When Sr2La3Co4FeO15 (space group R3m, no. 160) is calculated with r2SCAN+U, the Fe local moment is 3.60 μ_B.